First-principles data

r2SCAN meta-GGA gives MgPd₂As (space group Fm3̄m) a volume of 15.6 Å³ per atom. HISS gives Cs2ThCl5I (space group I4mm) a theoretical bandgap energy of 5.51 eV.